Calculations on the amorphous phase of W65O35 (liquid-quenched) with GGA-PBEsol (remark: its elements have begun to separate, so it may depend on the cell's size; not fully relaxed; a learned potential made the glass) yield a smallest distance between two oxygen atoms of 2.26 Å, a shortest O–W distance of 1.77 Å and a smallest distance between two tungsten atoms of 2.46 Å.